DFT results

Crystal, Symmetry, Functional, Remark, Result
ZrSnSi₂O₇, "C2, No. 5", DFT (r2SCAN), -, stiffness matrix element C11 280 GPa; stiffness matrix element C12 63.6 GPa; stiffness matrix element C13 95.8 GPa; stiffness matrix element C22 149 GPa; stiffness matrix element C23 101 GPa; stiffness matrix element C33 197 GPa
MnRh5Al4, P4/mmm, DFT (r2SCAN), -, plasma energy 4.00 eV; √⟨v_F²⟩ 7.27 ×10⁵ m/s; resistivity–mean free path product (ρλ) 24.2 ×10⁻¹⁶ Ω m²; smallest principal plasma frequency 3.52 eV; Drude plasma energy (maximum over directions) 4.22 eV; ρ × λ (best axis) 21.8 ×10⁻¹⁶ Ω m²
NbTe₂, "P6₃/mmc, No. 194", r2SCAN+rVV10, -, Nb–Te nearest-neighbor distance 2.80 angstrom
Ca₃C₃S, "P1, No. 1", DFT (r2SCAN), -, average Ca Bader charge 1.47 e; average C Bader charge -0.96 e; average S Bader charge -1.52 e
La8RhAg2, C2/m, DFT (r2SCAN), -, formation energy per atom -0.24 eV per atom
KSmIn₂Br₆, "R3, No. 146", r2SCAN+rVV10, 4f levels left out, calculated minimum direct band gap 3.61 eV
hexagonal CsNiF₃, "P6₃/mmc, No. 194", r2SCAN+U, -, conduction-band density-of-states effective mass 19 m₀; CB effective density of states at 300 K 2e+21 cm⁻³; energy difference from the first conduction band to the next with the same spin 0.00 eV; separation between Ec↑ and Ec↓ 0.70 eV; mh 10 m₀; DOS effective mass m*_DOS (holes) 12 m₀
BaPt₄Sb₆, "C2/c, No. 15", r2SCAN+rVV10, -, E_above_hull 0.0 meV atom⁻¹; cohesive energy per atom 4.66 eV per atom; ρ_calc 10.14 g cm⁻³; formation energy with SOC -0.684 eV per atom